DFT results

Calculations on a (001) slab of Pb₃SeTe₂ (space group Immm, #71) (20.1-Å-thick slab) with WC (remark: doubtful: it includes the strain energy of another functional's geometry) yield a surface energy γ of 0.4 J m⁻².